Compound & Symmetry & System & Method & Remark & Result \\
\hline
adatom-reconstructed clean Ge(111)-2×2 & - & reaction SiH4(g) → SiH3* + H* (dissociative adsorption; SiH3 goes to the Ge rest atom and H to the Ge adatom) at an adatom and the nearest rest atom (bare Ge and bare Ge), lateral cell area of 1.66 nm² & HSE06-D3(BJ)//r2SCAN+rVV10 & r2SCAN+rVV10 missed its lab check on barriers & ΔE‡ (from the adsorbed state) 0.82 eV; energy of the transition state above the separated reactants 0.45 eV; energy barrier of the reverse step 1.55 eV; overall energy barrier (largest rise from any state to a later one) 0.82 eV \\
α-cristobalite SiO$_{2}$(101) with surface densities of 2.4 × 10^14 cm⁻² OSiMe3 and 2.4 × 10^14 cm⁻² OH & - & etch step (*O)Si(CH3)3 + HI(g) → (*O)SiI(CH3)2 + CH4(g) (HI replacing CH3), A = 1.63 nm² per surface cell & transition-state theory on ωB97M-V//r2SCAN+rVV10 & r2SCAN+rVV10 missed its lab check on barriers & log10 of the rate per vacant site in s⁻¹ for barrier crossing from the gas phase, 1 Torr and 25 °C -20.5; log10 of the rate per vacant site in s⁻¹ for barrier crossing from the gas phase, 1 Torr and 250 °C -11.0; log10 of the rate per vacant site in s⁻¹ for barrier crossing from the gas phase, 1 Torr and 600 °C -5.8; log10(k/s⁻¹) from the adsorbed state at 25 °C -13.6; log10(k/s⁻¹) from the adsorbed state at 250 °C -3.0 \\
Xe–Os pair (neutral atoms, isolated) & - & lowest state found, φ defined by V(r) = (Z_1Z_2e²/4πε_0r)φ(r) & scalar-relativistic r2SCAN & not checked against measurements & screening function φ(0.4 Å) 0.0590; screening function φ(0.45 Å) 0.0461; screening function φ(0.5 Å) 0.0368; screening function φ(0.6 Å) 0.0246; screening function φ(0.7 Å) 0.0166; screening function φ(0.8 Å) 0.0112 \\
Si(100)-(2×1), with one H on each dimer atom & - & F atom (in F4S, which has no bond to the surface; bonded to S; F-S 1.68 Å; one of 2 alike) of reacted SF6 (split into F4S (with no bond to the surface) and 2 × F (on Si)), coverage 0.85 per nm² & r2SCAN+rVV10 & other products may be lower & height along the surface normal, measured from the adsorbate-free slab's topmost heavy atom 1.9 angstrom \\
InGaZnO$_{4}$ (amorphous, low density, 5.24 g/cm³) & - & O atom (bonded to 3 In and 1 Ga at 1.84 to 2.34 Å), quenched, defect-free, sample ID 8 & HSE06 on r2SCAN geometries & such values missed their lab check; a learned potential made the glass & C_Q (e²qQ/h) of ¹⁷O -2.36 MHz \\
Co$_{3}$HfB$_{2}$ & P6/mmm, hexagonal & DFT-r2SCAN optimised crystal structure & DFT-r2SCAN & the lattice has imaginary phonons at 295 K in one or more functionals & product of bulk resistivity and electron mean free path for current along a, with constant mean free path 23.4 ×10⁻¹⁶ Ω m²; ρλ along the c axis at constant λ 6.00 ×10⁻¹⁶ Ω m²; ρλ product (constant mean free path, from the direction-averaged conductivity) 11.9 ×10⁻¹⁶ Ω m² \\
MoF$_{6}$* → MoF$_{5}$* + F* on Mo(110) precovered with 5.3 H/nm² & - & lateral cell area: 1.12 nm² & harmonic transition-state theory on r2SCAN+rVV10//rev-vdW-DF2 & the same calculation in rev-vdW-DF2 missed its lab check on clean surfaces' barriers; DFT didn't follow the whole path; the saddle is mainly another motion than the bond's breaking; may be too fast, as any rise to the separated fragments isn't counted; further bonds break past the saddle & log10 of the forward rate constant in s⁻¹ at 200 °C 7.7; log10 of the forward rate constant in s⁻¹ at 300 °C 8.5; log10 of the forward rate constant in s⁻¹ at 400 °C 9.0 \\
beta-Si3N4 & P63/m & interstitial Fe, charge +2, spin 2, about Ci symmetry, nucleus: N with 3 Si at 1.76 to 1.78 Å and 1 Fe at 2.38 Å, 2.38 Å from the atom with the most spin, mean of 6 alike & DD-PBE0 on HSE06 geometries & - & a$_{iso}$(¹⁴N) 2.49 MHz; dipolar hyperfine coupling T of ¹⁴N (A∥ = A$_{iso}$ + 2T) 0.80 MHz; C$_{Q}$(¹⁴N) -1.17 MHz; Voronoi spin population of the atom 0.036 electrons \\
one Pt atom on substrate-free monolayer 1H-MoS$_{2}$ with an isolated O_S point defect in the top S sublayer & - & in its adsorbed configuration, reached from the upper face & r2SCAN+rVV10 & this method missed its lab check & signed height from the midplane of the layer, positive above 2.76 angstrom \\
amorphous WO$_{3}$ surface bearing 4.1 OH groups per square nanometer, a model of the native oxide on W metal & - & reaction Ru(PhEt)(Et-chd) → C16H21Ru* + H* (by C-H scission; Ru(PhEt)(Et-chd) = (1-ethyl-1,4-cyclohexadiene)(ethylbenzene)ruthenium), slab cell with a surface area of 1.46 nm² & optB88-vdW//r2SCAN+rVV10 & r2SCAN+rVV10 missed its lab check on barriers; a lower path may exist; an electron probably moves on adsorption; crowded by its periodic images; may be too low, as electrons probably enter the slab's coarsely sampled conduction band; one patch of a glass that a learned potential made; the adsorbed molecule is an ion; the path was followed in a higher electronic state & barrier height measured from the adsorbed state 1.48 eV \\
the reaction CH3CH(CH3)CH2C(CH3)CH3* → CH3CH(CH3)CHC(CH3)CH3* + H* on Ru(10-11) & - & - & RPBE//rev-vdW-DF2 & not checked against measurements & reaction energy E$_{rxn}$, non-interacting separate adsorbates -0.41 eV \\
partially F-terminated AlN(0001) (three F to every four top Al atoms) & - & surface Al atom (bonded to F and 3 N; 1.7 Å below the adsorbate-free surface's top heavy atom) beside reacted AlMe2Cl (split into C2H6Al (on Al and F) and Cl (on Al)), at a coverage of 1.00/nm² & r2SCAN ΔSCF on r2SCAN+rVV10 geometries & its lab check passed, but had no case like this; the slab has an unscreened polarization field; other products may be lower & final-state (screening) contribution to the Al 2p3/2 binding energy shift from the substrate line 0.42 eV \\
conversion of Co(CH$_{3}$N(CH$_{2}$)CH$_{2}$CH$_{2}$N(CH$_{3}$)CH$_{3}$)Cl$_{2}$* to CoCl$_{2}$* plus CH$_{3}$N(CH$_{2}$)CH$_{2}$CH$_{2}$N(CH$_{3}$)CH$_{3}$* on the CoSi$_{2}$(111) slab terminated by silicon & - & - & rev-vdW-DF2 & this method puts whole depositions too far uphill & reaction energy E$_{rxn}$, non-interacting separate adsorbates -0.49 eV \\
slab model of the orthorhombic Pca21 HfO$_{2}$ (011) surface (free-standing, 8 cation layers) & - & polar axis: c, biaxial strain: +3%, adsorbates per 39 Å² cell: 1 OH⁻ (positive face) + 1 H⁺ (negative face) & one-shot HSE06 on r2SCAN+rVV10 orbitals and geometries & not checked against measurements & surface energy (mean of both faces, relative to the equally strained crystal and free H2O at 0 K) 1.2 J/m2; energy relative to the bulk monoclinic (P21/c) phase without strain and free H2O at 0 K 491.4 meV per cation; excess energy of the equally strained parent bulk over the zero-strain bulk monoclinic polymorph (P21/c) 132.1 meV per cation \\
pristine C54 TiSi$_{2}$(001) & - & F atom (bonded to C, and to Ti of the surface; F-C 1.33 Å, F-surface Ti 2.41 Å) of intact adsorbed hexafluorobutadiene, at a coverage of 0.64/nm² & RPBE ΔSCF on r2SCAN+rVV10 geometries & its lab check passed, but had no case like this; the thin slab distorts; the surface is metastable, as it has a lower form; at best metastable, as a reacted form is lower & F 1s binding energy (referenced to the Fermi level, calibrated to one measured line) 688.95 eV \\
first intermediate (IM1) in the aqueous reaction of the HF$_{2}$⁻ ion with SiF$_{3}$-NH$_{2}$ (silicon nitride cluster model, Si-N cleavage) & - & 3 further explicit waters, etchant at 1 mol/L, associative path; at this point: adduct & ωB97M-V/SMD//B3LYP-D4 & - & Si-N Wiberg bond order (bond to the leaving group) 0.77; IAO atomic charge at the Si centre 2.00 e; IAO charge on the leaving N -1.03 e \\
SiC & P6$_{3}$mc, hexagonal & substitutional Tl on the Si site at the (3,1) single Shockley stacking fault on the (0001) plane, 4H polytype, Zhdanov symbol read towards the Si-terminated face, charge state q = -1 & PBEsol on rescaled r2SCAN geometries (VASP) & not checked against measurements; uncertain by about 0.005 eV from the potential step across the fault & segregation energy (on the site nearest the fault plane, negative if bound, from the bulk's hexagonal site, from the side of the polar fault on which the guest's energy is lower) 0.014 eV; segregation energy (on the lowest site near the fault, negative if bound, from the bulk's hexagonal site, from the side of the polar fault on which the guest's energy is lower) -0.069 eV \\
theta-Al2O3 & C2/m & N on O's site next to a vacancy of O, in its lowest form at each charge & DFT-HSE06 & not checked against measurements & relaxation volume for q = +1, E$_{F}$ at the VBM 3.4 Å^3; relaxation volume ΔV$_{rel}$ of the +1 charge state, Fermi energy at the conduction band edge 10.6 Å^3; formation energy shift per percent of tensile biaxial (001) strain, q = +1, at E$_{F}$ = E$_{V}$ 2 meV/%; formation energy strain slope, uniaxial tension ∥ [100], q = +1, E$_{F}$ − E$_{VBM}$ = 0 -5 meV/% \\
gas-phase ligand exchange Ir(EtCp)(cod) + Al(CH3)3 → Ir(CH3)(cod) + Al(EtCp)(CH3)2 & - & cod: 1,5-cyclooctadiene & transition-state theory with Eckart tunneling on PW6B95-D3(BJ)//ωB97X-D3(BJ) & not checked against measurements & log10 of the high-pressure-limit rate constant (cm³ molecule⁻¹ s⁻¹) at 100 °C -31.9; log10 of the high-pressure-limit rate constant (cm³ molecule⁻¹ s⁻¹) at 200 °C -27.1; log10 of the high-pressure-limit rate constant (cm³ molecule⁻¹ s⁻¹) at 300 °C -24.9; log10 of the high-pressure-limit rate constant (cm³ molecule⁻¹ s⁻¹) at 400 °C -23.4 \\
bare TiN(100) & - & surface N atom (bonded to 5 Ti, and to Hf of the adsorbate; 0.1 Å above the adsorbate-free surface's top heavy atom) beside the adsorbed product of the step Hf(NMe2)4 → Hf(NMe2)3* + NMe2*, coverage 0.86 per nm² & r2SCAN+rVV10 & the program warned about the relaxation's electronic state; the product may have lower forms & shortest N–Ti bond 2.14 angstrom; max. N-Ti bond distance 2.23 angstrom; N–Hf bond length to the adsorbate 2.06 angstrom \\
zinc-blende Ge$_{0.5}$Si$_{0.5}$ & - & O at the Ge position, ordered structural model, 1×10²⁰ neutral defects per cm³, oxygen displaced from the lattice site on relaxation, like an interstitial with an adjacent vacancy & r2SCAN + T-matrix and Boltzmann transport & this method missed its lab check; the real, disordered material conducts heat much less well & lattice thermal conductivity at 300 K with defect scattering from the mass difference only 86.3 W m⁻¹ K⁻¹; κ$_{lat}$ at 300 K with the defect modeled as a pure force-constant perturbation 29.7 W m⁻¹ K⁻¹ \\
Sn(NH$_{2}$)$_{3}$ + F⁺ + 2e⁻ channel in the electron ionization of gas-phase SnF(NH$_{2}$)$_{3}$ & - & - & PBE0-D3(BJ)//ωB97X-D3(BJ) & not checked against measurements & thermochemical onset at 0 K 22.26 eV \\
a 4-atom Sb cluster on W(110) & - & lowest form found, unreacted with the surface & r2SCAN+rVV10 & this method missed its lab check; a much lower form may have been missed; a larger cell may hold a lower, longer shape & energy gain per atom on clustering of isolated adatoms (positive if clustering is favorable) -0.20 eV; energy cost of splitting off one atom as an isolated adatom -0.27 eV; binding energy per atom relative to free atoms (positive = bound) 4.74 eV; reaction energy for dissociation into adsorbed fragments of 2 and 2 atoms -0.31 eV \\
amorphous oxide with a metal composition of In:Ga:Zn = 3:1:1 & - & In atom (neighbours O at 2.06, 2.10, 2.11, 2.12 and 2.24 Å; nearest metal In at 3.19 Å; 2.28 Å from the defect) at an O vacancy (charge +1; the missing O was bonded to 4 In; nearest metals In at 2.2 Å, In at 2.2 Å, In at 2.3 Å, In at 2.3 Å and Ga at 3.8 Å) & HSE06 on r2SCAN geometries & a learned potential made the glass; it may ionize in a larger cell; this form is never the stable one in HSE06 & s contribution to the local spin moment in the PAW sphere 0.003 electrons; p component of the local spin magnetization in the PAW sphere 0.001 electrons; d-orbital spin population in the atom's PAW sphere 0.002 electrons \\
gas-phase dissociative electron attachment e⁻ + Ti(MeCp)F3 → TiF3 + MeCp⁻ & - & - & PBE0-D3(BJ)//ωB97X-D3(BJ) & not checked against measurements & thermochemical onset at 0 K 1.51 eV \\
elementary step CH$_{3}$NCH* → CH$_{3}$NC* + H* on the Ni-terminated (100) surface of δ-Ni$_{2}$Si (axes b < a < c) & - & - & rev-vdW-DF2 & - & d(C–H) at the transition state for the bond being cleaved 1.58 angstrom; imaginary frequency of the transition state (magnitude, rigid slab) 609 1/cm; net QTAIM charge on the adsorbate in the transition state -0.44 e; ΔZPE‡ (forward) -0.16 eV \\
an isolated pair of neutral Cl and Fe atoms & - & lowest electronic state found, positive if the Fe end is positive & scalar-relativistic r2SCAN & - & dipole moment with the atoms 1.1 Å apart 1.14 D; dipole moment with the atoms 1.2 Å apart 1.56 D; dipole moment with the atoms 1.3 Å apart 1.76 D; dipole moment with the atoms 1.4 Å apart 1.94 D; dipole moment with the atoms 1.5 Å apart 2.16 D; dipole moment with the atoms 1.6 Å apart 2.45 D \\
one Mg atom on free-standing monolayer 1T-TiS2 with two S vacancies, one in each face and as close as they can be & - & where it lands & r2SCAN+rVV10 & this method missed its lab check & out-of-plane distance from the centre plane of the sheet 2.66 angstrom \\
gas-phase reaction B(nPr)Cl2 → BHCl2 + propene & - & - & transition-state theory on r2SCAN-D4//PBE0-D3(BJ) & not checked against measurements & decadic logarithm of k∞ in s⁻¹ at a temperature of 200 °C -4.1; decadic logarithm of k∞ in s⁻¹ at a temperature of 300 °C -1.1; decadic logarithm of k∞ in s⁻¹ at a temperature of 400 °C 1.0 \\
wurtzite AlN doped with 33.3% Sc on the cation sites & - & (0001) epitaxial film, +2% biaxial strain, alloy modeled by one Al$_{32}$Sc$_{16}$N$_{48}$ SQS & r2SCAN+rVV10 & - & average Z*$_{Born}$(Al) for directions perpendicular to c 2.64 e; mean transverse (Born) effective charge Z*$_{T}$ of Al for displacement and polarization along c 2.82 e; average Z*$_{Born}$(Sc) for directions perpendicular to c 2.98 e; mean transverse (Born) effective charge Z*$_{T}$ of Sc for displacement and polarization along c 3.33 e; average Z*$_{Born}$(N) for directions perpendicular to c -2.76 e; mean transverse (Born) effective charge Z*$_{T}$ of N for displacement and polarization along c -2.99 e \\
aluminum-doped silicon (Fd-3m) with a substitutional dopant concentration of 2.3×10²⁰ cm⁻³ (0.463 at.%) & - & neutral dopants in a periodic supercell, undoped r2SCAN lattice parameters, without SOC & TASK on r2SCAN geometries & not checked against measurements & host-core-aligned shift of the valence band maximum (VBM) with doping 0.053 eV; Bloch spectral weight of the VB edge 95 %; fraction of the valence band edge state on aluminum 1.4 %; change in CBM energy due to doping, with the host atom cores as reference 0.017 eV; spectral weight retained by the conduction band edge 99 %; Al contribution to the conduction band minimum 0.3 % \\
gas-phase reaction [GeEt2]2 → 2 GeEt2 & - & - & ωB97M(2)//PBE0-D3(BJ) & not checked against measurements & enthalpy of dissociation at 298 K 158.9 kJ/mol \\